Computed values

r2SCAN+rVV10 predicts that Dy2CF2 (space group R-3m) (remark: 4f moments left out) has a total magnetic moment per atom of 0.00 Bohr magnetons per atom.